First-principles data

gas-phase reaction Si(CH3)3(OCH3) + Si(OH)(CH3)(OSiH3)2 → Si(CH3)(OSiH3)2(OSi(CH3)3) + CH3OH, second reactant: a molecular model of a silanol beside a methyl; surface modeled: a low-k organosilicate
functional: PW6B95-D3(BJ)//ωB97X-D3(BJ)
remark: not checked against measurements
activation enthalpy at 298 K relative to the separated reactants on the singlet surface: 89.1 kJ/mol

amorphous In-Ga-Zn oxide (In:Ga:Zn = 2:1:2), O atom (bonded to 3 In and 1 Zn; to 3 In without the defect; 2.77 Å from the defect) at interstitial H (charge -1; as H on metal; nearest metals Zn at 1.8 Å, In at 1.9 Å, Zn at 2.4 Å, In at 3.3 Å and Zn at 3.4 Å)
functional: r2SCAN meta-GGA
remark: such values missed their lab check; a learned potential made the glass; usually not the lowest form at this charge
¹⁷O QCC (C_Q): -1.64 MHz
η (EFG): 0.81

CH3CH2CH2* → CH3CHCH2* + H* on the Ni/Si-terminated NiSi(010) surface (lattice parameters b < a < c)
functional: rev-vdW-DF2
remark: not checked against measurements
reaction energy for separately adsorbed reactants and products: -0.44 eV

fcc Rh(111)/Cl/fcc Rh(111) junction with 12.4 Cl atoms per nm², order bottom → top, close-packed rows parallel, leads in twin relation
functional: r2SCAN meta-GGA
remark: an idealized interface
net areal charge of the Cl from Bader (QTAIM) partitioning: -5.0 e/nm²

amorphous HfO2 between TiN(001) electrodes, O vacancy (2.0 Å into the amorphous HfO2 from the electrode's outer plane; nearest its centre are O at 1.7 Å, Hf at 1.7 Å and Hf at 1.8 Å) in a stack
functional: PBEsol on r²SCAN geometries
remark: atoms' shifts narrowly missed their lab check; one small model of the interface; the stack has a lower, rebuilt form
defect-induced O 1s BE shift without final-state effects (mean of 2 atoms 2.9 Å from the defect center, lower signed value of the 2 site types there): 0.06 eV
defect-induced initial-state O 1s binding-energy shift for one atom 2.9 Å from the defect center (higher-valued of 2 site types at that distance): 0.16 eV
defect-induced N 1s BE shift in the initial-state approximation (one atom, 2.9 Å from the defect center): 0.07 eV
defect-induced N 1s BE shift in the initial-state approximation (one atom, 3.0 Å from the defect center): 0.07 eV
initial-state contribution to the defect-induced O 1s binding-energy shift ΔE_B, averaged over 3 atoms at a distance of 3.2 Å from the defect center: 0.06 eV
defect-induced Hf 4f BE shift in the initial-state approximation (one atom, 3.4 Å from the defect center): 0.53 eV

thermal ALD of CoAl on Al/Co-terminated CoAl(110) from Co(acac)3, then Al(N(CH3)2)3, then H2, doses: 10 Pa for 2 s then 100 Pa for 10 s then 100 Pa for 10 s, with 5 s purges, acac: acetylacetonate
functional: a mean-field microkinetic model on RPBE//rev-vdW-DF2 (worse than guessing on published processes)
remark: this model missed its lab check; the model has no sink for the precursor's carbon, so any that stays limits growth; no growth of CoAl, with solid AlN favoured; that may be false, as this functional puts deposition too far uphill
net Al loading per cycle at T = 100 °C: 0.00 atoms/nm²
net Co loading per cycle at T = 100 °C: 0.00 atoms/nm²
net Al loading per cycle at T = 200 °C: 0.00 atoms/nm²
net Co loading per cycle at T = 200 °C: 0.00 atoms/nm²
net Al loading per cycle at T = 300 °C: 0.00 atoms/nm²
net Co loading per cycle at T = 300 °C: 0.00 atoms/nm²

amorphous InGaZnO4, In atom (with a share of the trapped electrons; neighbours O at 2.18, 2.19, 2.22, 2.25 and 2.48 Å; nearest metal In at 2.94 Å; 2.75 Å from the defect) at interstitial H (charge -1; as a hydroxyl; nearest metals Zn at 2.3 Å, Ga at 2.4 Å, Zn at 2.6 Å, Ga at 2.7 Å and Zn at 2.7 Å)
functional: HSE06 ΔSCF on r²SCAN geometries
remark: not checked against measurements; a learned potential made the glass; the structure isn't a minimum in HSE06; it may ionize in a larger cell; metals trap two of the electrons, and in HSE06 such forms are almost never as stable as charge +1; includes a lasting rearrangement of the glass; without the cell's charged background, about 0.2 eV higher per unit of positive charge
E_B(In 3d) − ⟨E_B(In 3d, defect-free film)⟩: -0.74 eV

bare Ru(0001), reaction OMe* + H* → MeOH (ligand's removal by adsorbed hydrogen; following MeOH → OMe* + H*), 1.01 nm² cell
functional: r²SCAN+rVV10
Bader net atomic charge on the reacting O atom, transition state: -1.03 e
Bader net atomic charge on the reacting H atom, transition state: 0.09 e

single Mo atom on unsupported single-vacancy (SV) graphene, one C removed and the 3 vacancy-edge atoms exchanged for N
functional: rev-vdW-DF2 on r²SCAN+rVV10 geometries
remark: the same calculation in r2SCAN+rVV10 missed its lab check
E_sheet + E_free atom − E_sheet+atom at the most stable site: 4.75 eV
energy of the transition state for crossing the sheet, with the free atom as zero: -2.27 eV
energy at the global minimum site vs. adatom on the pristine sheet: -4.40 eV
energy at the through-sheet saddle point with respect to an adatom on the defect-free sheet: -1.92 eV

methylated amorphous SiO2 (a model of SiOCH), with 2.8 Si-CH3 and 1.4 OH per nm², carrying the product of Mo(CO)6 → Mo(CO)5* + CO, H2 adsorbed, supercell area of 1.45 nm²
functional: r²SCAN+rVV10
remark: not checked against measurements; one patch of a glass that a learned potential made; the slab may have a lower form
molecular ΔE_ads (negative for binding): -0.07 eV

C-type Y2O3, B interstitial (B_i)
functional: G0W0 from r²SCAN + r²SCAN relaxation energies
remark: a lower state may be missing; the host's gap may be too narrow; not converged with the cell's size; not checked against measurements
ε(0/1+) − E_v: 4.95 eV
ε(1−/0) − E_v: 5.22 eV

polar orthorhombic (Pca21) HfO2 with Ni on 3.12% of the cation sites and compensating vacancies on 1.56% of the O sites, zero external stress, one Hf31NiO63 SQS supercell, one domain, index 1 for the long axis and 3 for the polar axis, pointing along P relative to fluorite
functional: HSE06 hybrid DFT
remark: not checked against measurements
d33: -1.4 pm/V
d31: -3.8 pm/V
d32: -1.6 pm/V
d15: -3.6 pm/V
d24: 5.5 pm/V
d33,f piezo coefficient of a clamped thin film (c-axis direction): -2.91 pm/V

InAs (F-43m) with Si on 3.7% of the As sites (6.6×10²⁰ cm⁻³), periodic array of neutral dopants, at the undoped r2SCAN+rVV10 lattice, no spin-orbit coupling
functional: HSE06 on r²SCAN geometries
remark: not checked against measurements
E_V − E_F (undoped host with the same number of holes in jellium): 0.218 eV

I⁻ + SnO⁺ ion-pair channel of gas-phase SnOI under electron impact
functional: B2GP-PLYP-D3(BJ)//ωB97X-D3(BJ)
remark: not checked against measurements
thermodynamic threshold (T = 0 K): 7.42 eV

bare Mo(110) surface, N atom (bonded to C and N, and to Mo of the surface) of intact adsorbed 1,2,4-triazole, adsorbate coverage of 0.89 per nm²
functional: PBEsol ΔSCF on r²SCAN+rVV10 geometries
remark: not checked against measurements
core-level N 1s binding-energy shift (relative to N bonded to C and N in gaseous triazole, after adding the adsorbate-free surface's work function): -2.30 eV

polar orthorhombic (Pca21) HfO2 with Ga on 18.8% of the cation sites and compensating vacancies on 4.69% of the O sites, fully relaxed, one Hf26Ga6O61 SQS, lowest unconstrained polarization switching pathway found for 32 f.u.
functional: DFT-LDA
remark: not checked against measurements
activation barrier for ferroelectric switching: 68.3 meV per formula unit